Formula	System	Theory	E_k of MoCl5 normal to the surface (t = 810.12 fs) [eV]	E_k of MoCl5 normal to the surface (t = 958.75 fs) [eV]
monolayer MoS2 decorated with Cl at 8.6 per nm²	recoil ejection of MoCl5 from the surface, kick along the outward normal to the group MoCl5 as a whole, which has 1 Mo-S bond to the surface and whose Mo lies 1.66 Å below the highest atom, 1.40 nm² cell at 0 K, one trajectory after a recoil of 1.24 eV	r2SCAN molecular dynamics	0.16	0.14